According to LAK on r2SCAN geometries, an O atom (bonded to 2 Ga and 1 Zn; 2.65 Å from the defect) at interstitial H (charge -1; as H on metal; nearest metals Zn at 1.7 Å, Zn at 1.8 Å, Ga at 3.0 Å, Ga at 3.0 Å and Zn at 3.2 Å) in InGaZnO4 in the amorphous state (remark: such values missed their lab check; a learned potential made the glass; usually not the lowest form at this charge) has a ¹⁷O NMR quadrupolar coupling parameter C_Q of 4.64 MHz.